[ωB97M-V//ωB97X-D3(BJ)] electron-induced dipolar dissociation of gaseous CrBr₂ into Br⁻ and CrBr⁺ (remark: not checked against measurements): thermochemical threshold at 0 K = 8.02 eV
[r2SCAN-D4//ωB97X-D3(BJ)] electron-attachment-induced dissociation of gaseous LuCl into Cl⁻ and a neutral lutetium atom (remark: not checked against measurements; includes a large, rough spin-orbit shift; an atom's spin-orbit lowering may be too small): thermochemical threshold at 0 K = 1.91 eV
[ωB97M-V//ωB97X-D3(BJ)] gas-phase dissociative electron attachment e⁻ + n-Si4H10 → SiH3SiH2SiH2SiH2 + H⁻, parent molecule: tetrasilane (remark: not checked against measurements): thermochemical threshold at 0 K = 3.01 eV
[r2SCAN-D4//ωB97X-D3(BJ)] gas-phase DI channel e⁻ + InOI → 2e⁻ + InI⁺ + O (remark: not checked against measurements): thermochemical threshold at 0 K = 11.25 eV
[ωB97M-V//ωB97X-D3(BJ)] electron-attachment-induced dissociation of gaseous BaS into S⁻ and a neutral barium atom (remark: not checked against measurements): thermochemical threshold at 0 K = 2.17 eV
[ωB97M-V//ωB97X-D3(BJ)] ionizing electron–TiCl(NH₂)₃ collision in the gas phase that yields the TiCl(NH₂)₂ cation, a neutral NH₂ fragment and 2 free electrons (remark: not checked against measurements): thermochemical threshold at 0 K = 10.79 eV
[ωB97M-V//ωB97X-D3(BJ)] gas-phase dissociative ionization e⁻ + RuCpCl(CO) → RuCp(CO) + Cl⁺ + 2 e⁻ (remark: not checked against measurements): thermochemical threshold at 0 K = 17.03 eV
[PBE0-D3(BJ)//ωB97X-D3(BJ)] SnBr₃⁻ formation by electron attachment to gas-phase SnBr₄ with loss of a neutral bromine atom (remark: not checked against measurements): thermochemical threshold at 0 K = -1.01 eV
[PBE0-D3(BJ)//ωB97X-D3(BJ)] gas-phase dissociative electron attachment e⁻ + AlMe2(iPr) → AlMe2 + iPr⁻ (remark: not checked against measurements): thermochemical threshold at 0 K = 3.27 eV
[r2SCAN-D4//ωB97X-D3(BJ)] gas-phase ion-pair formation e⁻ + Ru(CO)3(thf) → Ru(CO)2(thf)⁻ + CO⁺ + e⁻, thf: tetrahydrofuran (remark: not checked against measurements): thermochemical threshold at 0 K = 14.93 eV
[B2GP-PLYP-D3(BJ)//ωB97X-D3(BJ)] gas-phase dissociative ionization e⁻ + TeH(SMe) → Te(SMe) + H⁺ + 2 e⁻ (remark: not checked against measurements): thermochemical threshold at 0 K = 16.01 eV
[B2GP-PLYP-D3(BJ)//ωB97X-D3(BJ)] the gas-phase dissociative ionization e⁻ + CuH(dmap) → CuH + dmap⁺ (rearranged) + 2 e⁻, dmap: 1-dimethylamino-2-propoxo (remark: not checked against measurements): thermochemical threshold at 0 K = 6.97 eV